formula, symmetry, case, functional, remark, specific surface energy [J/m^2]
MgHf4N5, I4/m, "(110) surface, 10.0 Å film", HSE12s, doubtful: it includes the strain energy of another functional's geometry, 2.63
chalcopyrite AgInSe2, I-42d, "(110) surface, 10.7 Å film", DFT-LDA, doubtful: it includes the strain energy of another functional's geometry, 0.42
Ti3VC2N2, C2/m, "(010) surface, 6.0 Å film", HSE06 hybrid DFT, doubtful: it includes the strain energy of another functional's geometry, 3.03
Ba4Sr2Ca3, C2/m, "(010) surface, 9.3 Å film", DFT (PBEsol), -, 0.41
cubic MgZrPd2, "Fm-3m, no. 225", "(110) surface plane, 4.6 Å film", r2SCAN+D3(BJ)-ATM, -, 1.58
orthorhombic CaBi2O4, "Fdd2, no. 43", "(010) surface plane, 11.9 Å film", DFT-LDA, -, 0.63
orthorhombic Sr2Pd2Ga, "Fdd2, no. 43", "(100) surface plane, 7.6 Å film", r2SCAN meta-GGA, doubtful: it includes the strain energy of another functional's geometry, 0.90
Au3Sb2, Ibam, "(010) surface, 22.7 Å film", HSE06 hybrid DFT, doubtful: it includes the strain energy of another functional's geometry, 0.40
tetragonal Au4Cu3, "I4/mmm, no. 139", "(100) surface plane, 7.3 Å film", PET-OMat-S (machine-learned potential), -, 1.08
monoclinic Ba2SrReO6, "C2/m, no. 12", "(010) surface plane, 8.9 Å film", DFT (PBEsol), -, 0.90
cubic TiVMoCo, "F-43m, no. 216", "(110) surface plane, 10.5 Å film", HISS, doubtful: it includes the strain energy of another functional's geometry, 3.09
SiN2, Pa-3, "(001) surface, 8.9 Å film", non-SCC DFTB (tight binding), -, -1.06
tetragonal CsTl2NbTe4, "I-42m, no. 121", "(001) surface plane, 4.5 Å film", r2SCAN+D3(BJ), -, 0.20
orthorhombic Hf2TiN, "Immm, no. 71", "(010) surface plane, 10.2 Å film", DFT (PBEsol), -, 2.07
hexagonal NaO, "P63/mmc, no. 194", "(11-20) surface plane, 5.5 Å film", r2SCAN+D4, -, 0.90
HfTa5Mo4, P4/mmm, "(101) surface, 6.3 Å film", r2SCAN meta-GGA, -, 3.07
tetragonal ordered W0.4Mo0.6, "I4/mmm, no. 139", "(110) surface plane, 4.4 Å film", DFT (PBEsol), -, 3.18
hexagonal PdCu2Sn2, "P-6m2, no. 187", "(11-20) surface plane, 4.4 Å film", PET-OMat-S (machine-learned potential), -, 0.67
rhombohedral NaAcTe2, "R-3m, no. 166", "(11-20) surface plane, 9.4 Å film", DFT (PBEsol), -, 0.57
monoclinic ZrGeO4, "P21/c, no. 14", "(010) surface plane, 9.3 Å film", MACE-MPA-0 (machine-learned potential), -, 0.87
orthorhombic BeSiN2, -, "(100) surface plane, 5.0 Å film", DFT (PBEsol), -, 2.22
tetragonal TaNbCrRu, "P4mm, no. 99", "(110) surface plane, 10.9 Å film", DFT (PBEsol), -, 2.99
tetragonal CaPd2Zn2, "I4/mmm, no. 139", "(100) surface plane, 4.1 Å film", HSE06 hybrid DFT, doubtful: it includes the strain energy of another functional's geometry, 0.95
trigonal Sc2Pt3Sn, "P-3m1, no. 164", "(10-10) surface plane, 8.0 Å film", HSE06 hybrid DFT, doubtful: it includes the strain energy of another functional's geometry, 1.24